Calculated properties

According to SevenNet-0 (machine-learned potential), PtPd2 (space group I4/mmm) (+2% uniaxial strain along [100], other dimensions held) has an energy difference ΔE with respect to the unstrained lattice of 5.104 meV/atom and a stress along the uniaxial loading direction (positive for tension) of 5.010 GPa.

At the PET-MAD-S 1.6 (machine-learned potential) level, strontium iodide (space group Pnma) (uniaxial strain ε = -1.5% along [100]) shows an energy difference ΔE with respect to the unstrained lattice of 0.716 meV/atom and a stress along the uniaxial loading direction (positive for tension) of -0.355 GPa.

At the MACE-MPA-0+D3(BJ) (machine-learned potential) level, Lu1 O7 Si2 Y1 (space group C2) (-0.75% isotropic strain within the (001) plane) shows an energy difference ΔE with respect to the unstrained lattice of 0.959 meV/atom and an average in-plane stress (tensile positive) of -1.605 GPa.

According to SevenNet-0+D3(BJ) (machine-learned potential), S1 Se1 Sn1 (space group P3m1) (-0.8% isotropic strain within the (0001) plane) has an energy difference ΔE with respect to the unstrained lattice of 1.083 meV/atom and an average in-plane stress (tensile positive) of -0.916 GPa.